Calculated properties

Formula, Symmetry, Case, measured, Method, Remark, Result
CuPt-ordered GaAlAs₂, -, -, -, r2SCAN, -, r²SCAN-calculated energy gap at room temperature 1.18 eV
WMo₃Te₂Se₂S₄, No. 156, -, -, r2SCAN+rVV10, "may be too low, without LO-TO splitting", highest phonon frequency ω_max 450 cm⁻¹
In2Te2Se, I41md, -, -, r2SCAN and r2SCAN+rVV10, -, "ω_LO,max 234 cm⁻¹"
Cu3(TeO3)2Br2, C2/m, at 300 K, -, r2SCAN+rVV10, -, median free path of the heat carriers 24 nm; thermal-conductivity-weighted median phonon group velocity 2.2 km s⁻¹; median heat-carrier lifetime 8.5 ps
wurtzite magnesium telluride, No. 186, -, "MgTe (phase not stated): zone-centre LO phonon = 292 cm⁻¹ (300 K, Raman spectroscopy)", r2SCAN+rVV10 and r2SCAN, -, "wavenumber of the most intense infrared band 243 cm⁻¹; maximum IR mode intensity 339 km/mol; infrared intensity sum 524 km/mol; ω_LO,max 291 cm⁻¹"
In₂SeS, No. 156, -, -, r2SCAN+SOC, "The undoped crystal's own electrons and holes change the coefficient by 10 μV/K or more up to 10¹⁸ per cm³ at 900 K, and the second set's often at heavier doping and lower temperature too. Those values hang on the gap, and on giving electrons and holes the same relaxation time. r2SCAN usually makes a gap too narrow. HSE06 gives these bands a gap of 1.04 eV", n_i(600 K) 1.3e+16 cm⁻³; n_i(900 K) 3.6e+17 cm⁻³
CaB₂N₂H₁₀ (calcium amidoborane), No. 5, -, -, r2SCAN and r2SCAN+rVV10, -, high-frequency relative permittivity 2.81; ionic dielectric constant ε_ion 2.69; refractive index n 1.68; birefringence Δn 0.043; below-bandgap Fresnel reflectance 0.064; electronic polarizability 10.8 Å³ per formula unit
Ca₃Cu₂O₄Cl₂, No. 139, -, -, r2SCAN, -, average on-site IFC (Ca) 98 N/m; average on-site IFC (Cu) 248 N/m; average on-site IFC (O) 158 N/m; average on-site IFC (Cl) 54 N/m